Simulation summary

(101)-oriented α-cristobalite SiO<sub>2</sub> with single ≡Si–OH groups at a surface concentration of 4.9 nm⁻², reaction Mo(PhEt)2 → Mo(PhEt)* + PhEt (Mo(PhEt)2 = bis(ethylbenzene)molybdenum), 1.63 nm² surface unit cell by optB88-vdW//r²SCAN+rVV10 (remark: not checked against measurements) → reaction energy (from the separated reactants to the separated products) 2.12 eV
a-HfO<sub>2</sub> slab with 6.7 surface OH per nm², reaction O-H* + Hf(NO3)4 → O-Hf(NO3)3* + HNO3 at a full inhibitor layer of butanethiol (bound by BuSH + OH* → C4H9S* + H2O; 3.3 per nm²), less one molecule per cell,, 1.19 nm² surface unit cell by HSE06-D3(BJ)//r²SCAN+rVV10 (remark: not checked against measurements; one patch of a glass that a learned potential made) → reaction energy (from the separated reactants to the separated products) -0.66 eV